First-principles data

Task: estimate the r2SCAN with HSE06 band edges result for Cl on F's site in hexagonal RbMgF3 (space group P63/mmc) (site 6h at 0.52 0.04 0.25).
Answer: number of unpaired electrons (q = +2) 0.00, number of unpaired electrons (q = +1) 1 and number of unpaired electrons (q = 0) 0.00